First-principles data

- ZnSiSb2 (R3m), (11-20) surface, 6.4 Å film: r2SCAN+SOC E<sub>vac</sub> − E<sub>F</sub> 5.0 eV
- (11-20) PdNiIn<sub>3</sub> surface (P3m1), 8.9 Å thick layer: PBEsol E<sub>vac</sub> − E<sub>F</sub> 4.5 eV
- (1 1 0) MnCoAlSi surface (F-43m), 4.0 Å thick layer: PBEsol (remark: doubtful) E<sub>vac</sub> − E<sub>F</sub> 4.9 eV
- PtPd, (100) slab, parent-cubic {111} orientation, with a thickness of about 9 Å: PW91 E<sub>vac</sub> − E<sub>F</sub> 5.5 eV
- CaPd2As2, (100) film, about 9 Å thick (on the ordered crystal's own axes): r2SCAN E<sub>vac</sub> − E<sub>F</sub> 4.1 eV
- (0 1 0) AuCuSn<sub>2</sub> surface (Imm2), 5.3 Å thick layer: PW91 E<sub>vac</sub> − E<sub>F</sub> 4.2 eV
- (1 1 0) Heusler LiAg<sub>2</sub>Sn surface (Fm-3m), 6.9 Å thick layer: PBEsol E<sub>vac</sub> − E<sub>F</sub> 4.3 eV
- LiCdPtSn (F-43m), (110) surface, 4.6 Å film: PBEsol E<sub>vac</sub> − E<sub>F</sub> 4.2 eV